DFT results

According to r²SCAN, cubic CsF2 (Pa-3, cubic) has a volume of 27.1 Å³/atom.